First-principles data

crystal; space group; case; functional; remark; theoretical band gap [eV]; experiment
Cs4Ca2Cl4IBr3; Amm2; -0.5% uniaxial strain along [010]; RS-DDH; -; 6.88; -
In4AlP2Sb3; C2; +1.8% shear strain between [001] and [010]; HSE; -; 0.90; -
TaRh; P2_1/m; -; HSE; -; 0.00; TaRh (phase not stated): band gap = 0 eV (a metal, no gap)
LaAlP2O6; R-3m; at 5 GPa; GW (G0W0@HSE06); -; 5.17; -
Sn3GeO8; Pmmm; +1% biaxial strain in the (010) plane; DFT-LDA; -; 0.38; -
Mg3MnO4; Cmmm; on the lattice of Mg3CuO4; AM05; -; 0.40; -
RuPt3Ni4Ge4; P3m1; -; r²SCAN; doubtful: it relaxed to a cell whose proportions differ from the given one's by over 8%; 0.00; -
AgHgPS2O2; C2; -; HSE; -; 2.61; -
CrB2; R-3m; -2.4% biaxial strain in the (10-10) plane; optB88-vdW; -; 0.00; unstrained CrB2 (P6/mmm): band gap = 0 eV (a metal, no gap)
ZrO2; P4_2/nmc; +1.5% shear strain between [001] and [110]; HSE; -; 5.74; unstrained ZrO2 (tetragonal, P42/nmc): band gap = 5.8 eV
Sr4CaO5; I4/m; -; B1WC; -; 4.66; -
Sn2HfF8; C2/m; +1.5% biaxial strain in the (001) plane, other dimensions held; HSE; -; 5.18; -
AuAg2Sb4; C2/m; -; HSE12s; -; 0.00; -
FePtNi4; C2/m; -; MVS; -; 0.00; -
SeO2; P4_2/mbc; -2.4% uniaxial strain along [100]; GW (G0W0@r²SCAN); -; 5.41; -
Ti2N2BrI; Pmm2; on the lattice of Hf2N2BrI; HSE06+D3(BJ); -; 0.80; -
TaNi2; Fd-3m; -; PBEsol+SOC; -; 0.00; -
RbZnInCl6; P312; -; evGW0@r²SCAN; -; 6.91; -
C2ZnN2Se2; P21/c; -; HSE06+D3(BJ); -; 3.65; -
9R perovskite BaSiO3; -; -; HSE; -; 5.42; -
Rb2Al2Se3S; P1; -; DD-RSH-CAM; -; 4.77; -
AuHg2GaSe3S; Cm; -; DFT-LDA; -; 0.00; -
Mg2YAsO6; R3; -; TASK; -; 5.44; -
Ga2SeS; Cm; -2% uniaxial strain along [100]; GW (G0W0@PBEsol); doubtful: the step to a band edge, which was taken from another method's bands, may not hold here; 2.06; -